Calculated properties

[BLYP] In4GaSb5 [R-3m]: near-Fermi-level density of states (DOS, window half-width ≈ 0.2 eV) = 0.606 states/eV per atom
[PET-OMat-S (machine-learned potential)] MnZn4Sn [No. 160] (remark: doubtful): average volume per atom = 16.9 Å³ per atom
[r2SCAN meta-GGA] Mg3VCo4 [No. 166]: theoretical density = 5.933 g/cc, average nearest-neighbor distance = 2.450 Å, lattice parameter a = 4.158 Å, c lattice constant = 20.17 Å, ⟨d_NN⟩ (Co site, 14-fold coordination) = 2.709 Å
[HSEsol] Hg5CrNi2O8 [P4/mmm]: maximum spin magnetic moment on a single atom = 2.578 Bohr magnetons
[r2SCAN meta-GGA] Rh5Pt3 [I-4m2], on the lattice of Co5Pt3: average nearest-neighbor distance = 2.602 Å, ⟨d_NN⟩ (Rh site, 12-fold coordination) = 2.620 Å
[r2SCAN meta-GGA] Pt5Pd2Zn [No. 139], (100) in-plane biaxial strain of +1.2%: near-Fermi-level density of states (DOS, window half-width ≈ 0.2 eV) = 0.945 states/eV per atom, elastic strain energy = 2.682 meV atom⁻¹, average in-plane stress (tensile positive) = 2.372 GPa
[r2SCAN meta-GGA] Hg2CdTe3 [No. 139], lattice fixed to that of Hg2ZnTe3: theoretical E_g = 0.00 eV
[HSE06 hybrid DFT] Pb4Zn2N2AsP [Pm]: theoretical E_g = 0.51 eV
[DFT (PBEsol)] IrRh2Co2Pt3 [No. 69], lattice fixed to that of IrRh2Co2Ni3 (remark: doubtful): magnetic moment = 0.51 μ_B/atom
[r2SCAN meta-GGA] La3CuHfS7 [No. 173] (remark: doubtful: it relaxed to a cell whose proportions differ from the given one's by over 8%): directional harmonic mean hole mass ⟨1/m_h*⟩⁻¹ = 1.482 m_e, arithmetic mean of the Voigt and Reuss shear moduli = 18.47 GPa, VRH-averaged elastic modulus E = 49.93 GPa, C11 = 91.39 GPa, C12 = 35.69 GPa
[DFT (PBEsol)] Al5PAs3Sb [No. 44]: transverse sound velocity v_t of the polycrystalline aggregate = 3.228 km/s, θ_D^el = 373.5 K
[DFT (PBEsol)] PbSnHg2Se4 [No. 160]: average volume per atom = 25.0 Å³ per atom
[SevenNet-l3i5 (machine-learned potential)] CaMg2Co [No. 63]: lowest ω_opt(Γ) (< 0 if imaginary) = 84.37 cm^-1
[TM] CdHgSe2 [No. 227] (remark: doubtful: it includes the strain energy of another functional's geometry): energy relative to the P4/mmm ordering = 14.61 meV atom⁻¹
[DFT (PBEsol)] Ca4P2HBr [No. 166]: θ_D^el = 321.3 K
[evGW0@r²SCAN] GeBi2Sb2S7 [No. 164]: theoretical E_g (direct) = 0.768 eV